Simulation summary

We ran LDA on a neutral As-on-Al antisite (site 1 of 2) in Ga6Al2P3As5 in Pm (32-atom cell, from the pure elements) (remark: doubtful: it includes the strain energy of another functional's geometry) and found that its E_f is 2.5 eV.

We ran r2SCAN on neutral antisite S on the Nb sublattice (S_{Nb}) (13-fold site) in Nb5S2 (niobium sulfide) in No. 2 (Nb-rich environment, 28 atoms per supercell) and found that its E_f is 2.2 eV.

When a (100) slab of GaAs (gallium arsenide) in No. 136 (slab thickness = 10.4 Å) is calculated with PBEsol, the EA is 4.2 eV. When GaAs (F-43m) is measured, the electron affinity is 4 eV (single crystal, (100) face, photoemission yield spectroscopy).

We ran HSE06 on a (110) slab of Ca5Zn4Ge (calcium zinc germanide) in No. 123 (slab thickness = 10.1 Å) and found that its calculated energy band gap is 0.0 eV.